First-principles data

CoIrNbSi2 [I-4m2] by r2SCAN -> mean density of states in a window of roughly ±0.2 eV centred on EF 0.401 states/eV per atom
Pb4S2SeTe [R3m] by HSE06 (remark: doubtful) -> me* 0.15 mₑ
Mo3Nb2Ti [P4/mmm] by r2SCAN -> volume per atom 16.4 Å³ per atom
InAl2GaAsBi3 [Pm], at 2 GPa by r2SCAN -> lattice parameter along the a axis 7.602 Å, b-axis length 4.370 Å, cell parameter along the c axis 7.630 Å, density ρ 6.530 g/cm^3, nearest-neighbor distance averaged over all atoms 2.607 Å, shortest bond length from As to its first coordination sphere 2.498 Å
BiInLu2O6 [R3] by r²SCAN+rVV10 -> E_f -2.70 eV atom⁻¹
rubidium hexafluoroantimonate (RbSbF6) [Fm-3m] by PBEsol -> min. optical phonon freq. at Γ (imag. as negative) -29.44 cm⁻¹
AgVZn2 [P4/mmm] by PET-OMAD-S (machine-learned potential) -> compression modulus 127 GPa
LaPt2GaGe [I4mm] by PBEsol -> directionally averaged bare plasma frequency 4.767 eV, bare in-plane plasma frequency ωp,ab 4.693 eV, bare c-axis plasma frequency ωp,c 4.910 eV, orientation-averaged ρλ product 11.24 10⁻¹⁶ Ω m², bulk resistivity × MFP, basal plane 10.59 10⁻¹⁶ Ω m², ρλ along the c-axis 12.79 10⁻¹⁶ Ω m²
GeVZr [P4/nmm] by HSE12s -> volume per atom 16.6 Å³ per atom
BiCdK3MgO6 [C2] by HSEsol (remark: without LO-TO splitting) -> highest Γ-point phonon frequency 563 cm⁻¹
CuGeTi2 [P4/mmm], (001) in-plane biaxial strain of +0.5% by PBEsol -> calculated bandgap 0.00 eV
Au3Bi2CsNa2 [R-3m] by optPBE-vdW (remark: doubtful: it relaxed to a cell whose proportions differ from the given one's by over 8%) -> volume per atom 30.4 Å³ per atom
Al2BP2Sb [P3m1] by PET-MAD-S 1.6 (machine-learned potential) -> Voigt–Reuss–Hill shear modulus 52.52 GPa, Hill Young's modulus EH 130.3 GPa, C11 162.1 GPa, C12 46.70 GPa, C13 37.16 GPa, C33 187.3 GPa
FInSe [P63mc] by HSE06 -> calculated minimum vertical band gap 0.970 eV
BeMgSnSiP4 [I-4] by GLLB-SC -> me* 0.32 mₑ
Hf2TiC2 [R-3m] by PBEsol -> electron-phonon resistivity at 300 K 18.1 μΩ·cm
AlZr2 [I4/mmm], at the lattice parameters of Ti2Al by r2SCAN -> nearest-neighbor distance averaged over all atoms 2.736 Å, average nearest-neighbor distance at the 8-coordinate Zr site 2.809 Å
Ag2ZnSiSe4 [I-4] by HSE06 -> E_f -0.51 eV atom⁻¹
bromine (Br) [P21/c] by rVV10 -> d_avg (Br site to first-shell neighbours) 2.450 Å
AlGa3PSb3 [Amm2] by PET-OMat-S (machine-learned potential) (remark: without LO-TO splitting) -> highest Γ-point phonon frequency 336 cm⁻¹
NbW3Mo2C3 [P3m1] by r2SCAN -> mean density of states in a window of roughly ±0.2 eV centred on EF 0.445 states/eV per atom
RhP [P63/mmc] by HISS -> calculated bandgap 0.00 eV [measured: RhP (phase not stated): band gap = 0 eV (a metal, no gap)]
AlCuW2 [Pmmm] by RPA@r²SCAN -> E_f 0.20 eV atom⁻¹
GaOPS3 [P1], uniaxially strained by +2.4% along [001], zero transverse strain by GW (G0W0@HSE06) -> calculated bandgap 5.22 eV
CdMgSe2 [P-4m2], (100) in-plane biaxial strain of -1.5% by HISS -> calculated bandgap 2.72 eV
trigonal lithium hexafluorozirconate by GW (G0W0@HSE06) -> calculated minimum vertical band gap 11.92 eV
GeMoSi [P4/mmm] by RPA@r²SCAN -> E_f -0.27 eV atom⁻¹
CsS2V [C2/c] by SevenNet-l3i5 (machine-learned potential) -> Voigt–Reuss–Hill shear modulus 6.38 GPa, Hill Young's modulus EH 16.51 GPa, Poisson's ratio (Hill) 0.295, speed of sound (longitudinal, polycrystalline) 2.613 km/s, isotropic aggregate VS 1.410 km/s, θD^el 147.4 K
Sc2ZnIn [P4/mmm], +6.75% shear strain between [100] and [001] by PBEsol -> min. optical phonon freq. at Γ (imag. as negative) 101.3 cm⁻¹
Br6HgInK [P312] by r2SCAN -> volume per atom 35.1 Å³ per atom
β-NOTa by PBEsol -> Voigt–Reuss–Hill shear modulus 138.2 GPa, Hill Young's modulus EH 357.9 GPa, Poisson's ratio (Hill) 0.295, speed of sound (longitudinal, polycrystalline) 6.571 km/s, isotropic aggregate VS 3.541 km/s
Ba2La4SO7 [R3m], +4.5% biaxial strain in the (0001) plane, other dimensions held by PET-OMAD-S+D3(BJ) (machine-learned potential) -> ΔE vs. the undeformed cell 30.04 meV per atom, average of the two in-plane principal stresses (tension taken as positive) 4.788 GPa